Simulation summary

HSE06 gives the (110) surface of PtGaGe in F-43m (8.4 Å film) a calculated energy gap of 0.00 eV.
r2SCAN gives orthorhombic Al$_4$NP$_2$Sb in #25 an electronic DOS in a window of about ±0.4 eV centered on the Fermi energy of 0.079 states/eV per atom.
LDA gives tetragonal HgCdS$_2$ in #122 (remark: doubtful: it includes the strain energy of another functional's geometry) a formation enthalpy of -0.45 eV atom⁻¹.
r2SCAN predicts that Te substituting for S (3-fold site) in Cs2PbZn2S4 in C2/m (1 in 12) has a unit cell dimension a of 16.18 Å, a b-axis lattice constant of 4.131 Å, a lattice constant c of 8.236 Å, a mean distance between the dopant and its 3 nearest neighbours of 2.744 Å and a volume change per atom of 3.034 %.
MACE-MPA-0 (machine-learned potential) predicts that the point defect Hg$_{Zn}^{0}$ (site 1 of 7) in monoclinic Zn$_7$HgS$_8$ in #8 (32-atom supercell, referenced to the pure elements) has a formation enthalpy of 1.49 eV.
optB88-vdW predicts that tetragonal ZnCu$_2$Au (100) in #119 (9.4 Å slab) has a vacuum work function of 4.83 eV.
HSE06 predicts that the point defect S$_{O}$ (next to 2 Nb) in trigonal BiNb$_2$K$_3$O$_9$ in #164 (1 in every 18 substituted) has a calculated energy gap between occupied and unoccupied states of 0.825 eV.
r²SCAN+rVV10 gives Ni substituting for Cu in SrCu2O4 in I41/a (1 in 8) an energy of substitution of -0.69 eV.
PET-OMat-S (machine-learned potential) gives a neutral Mo vacancy (site 1 of 2) in MoN in P63/mmc (32-atom cell, N-rich) a formation enthalpy of -0.27 eV.
r2SCAN predicts that trigonal Cd$_6$Se$_5$Te (10$\bar{1}$0) in #157 (6.5 Å slab) has a specific surface energy of 0.34 J/m^2.
HSE06 gives the point defect C$_{i}^{0}$ in tetragonal TaCaGe in #129 (supercell of 24 atoms) an electronic DOS in a window of about ±0.4 eV centered on the Fermi energy of 0.172 states/eV per atom.
vdW-DF3-opt1 predicts that the point defect H$_{i}^{0}$ in triclinic Au$_{11}$PtSr in #2 (26-atom supercell, referenced to the pure elements) (remark: doubtful: it includes the strain energy of another functional's geometry) has a formation enthalpy of 0.31 eV.
HSE06 gives hexagonal Cu$_4$Mn$_3$Ge$_2$ (10$\bar{1}$0) in #189 (6.0 Å slab) a vacuum work function of 4.40 eV.
HSE06 gives hexagonal Sn$_3$Cu$_2$ in #194 a calculated energy gap of 0.00 eV.
r²SCAN+D3(BJ)-ATM gives a sheet of TaMo2S6 in Cm (2 layers) a cleavage energy E$_{cl}$ of 0.37 J/m^2.
MACE-MPA-0 (machine-learned potential) gives monoclinic CrUO$_4$ (001) in #14 (10.7 Å slab) a specific surface energy of 0.65 J/m^2.
LDA gives the (10-10) surface of NbAu2 in P6/mmm (8.0 Å film) a vacuum work function of 5.59 eV.
MACE-MPA-0 (machine-learned potential) predicts that cubic FeGa$_3$N$_4$ in #215 (remark: not the ground state) has a Hill shear modulus of 74.06 GPa, a VRH Young's modulus of 189.7 GPa, an ω$_{max}$(Γ) of the simulation cell of 578.8 cm^-1, a mixing energy relative to GaN and FeN in the F$\bar{4}$3m structure of 171.9 meV atom⁻¹, a Poisson's ratio from the Hill-averaged bulk and shear moduli of 0.281 and a polycrystalline longitudinal elastic wave velocity v$_l$ of 6.563 km/s.
SCAN+rVV10 predicts that rhombohedral AuPd$_2$Ba (11$\bar{2}$0) in #166 (9.2 Å slab) has an electronic DOS in a window of about ±0.2 eV centered on the Fermi energy of 0.385 states/eV per atom.
HSE12 predicts that tetragonal AgY$_5$Mg$_4$ in #123 has an electronic DOS in a window of about ±0.4 eV centered on the Fermi energy of 0.697 states/eV per atom.
HSE06 gives hexagonal InKO$_2$ (11$\bar{2}$0) in #194 (5.0 Å slab) an ionization potential (IP) of 5.10 eV.
r2SCAN gives the point defect Ga$_{Ge}$ in triclinic Hf$_3$Ge in #1 (1 in every 8 substituted) a unit cell dimension a of 5.439 Å, a b-axis lattice constant of 8.200 Å, a lattice constant c of 8.209 Å, a mean distance between the dopant and its 9 nearest neighbours of 2.835 Å and a volume change per atom of 0.175 %.
r²SCAN+D3(BJ) gives Sb substituting for Sn (site 3 of 3) in TiSn3S4Se4 in Pm (1 in 6) a unit cell dimension a of 6.425 Å, a b-axis lattice constant of 3.683 Å, a lattice constant c of 12.05 Å, a mean distance between the dopant and its 6 nearest neighbours of 2.658 Å and a volume change per atom of -0.001 %.
SevenNet-l3i5 (machine-learned potential) gives Sc2NO in C2/c an average volume per atom of 11.3 Å³/atom.